Within PET-OMat-S (machine-learned potential), In5NP3As [Cc] (Cc order with 47% unlike pairs) is found to have a bulk elastic modulus of 61 GPa.
Within SevenNet-l3i5 (machine-learned potential), Ni2RuSi6 [No. 139] is found to have a bulk elastic modulus of 172 GPa.